Calculated properties

## AgCu4Ni3 (space group #25)
r²SCAN+rVV10 results
density of states within about 0.4 eV of the Fermi energy: 0.791 states/eV per atom
spin polarization near the Fermi level: -41.85 %
maximum local spin moment: 0.493 μB

## Cu3Hf (space group #59)
HSE results
density of states within about 0.4 eV of the Fermi energy: 0.380 states/eV per atom